1. alpha-gallium mononitride, Al-Mn pair (AlGa–MnGa), charge +1, spin 3/2, about C1 symmetry, nucleus: Ga with 4 N at 1.94 to 2.00 Å, 3.2 Å from the atom with the most spin: PBEsol on HSE06 geometries (remark: the isotropic part lacks core polarization) Fermi contact term for ⁶⁹Ga 29.7 MHz, dipolar hyperfine coupling T(⁶⁹Ga) (A∥ = A_iso + 2T) 1.82 MHz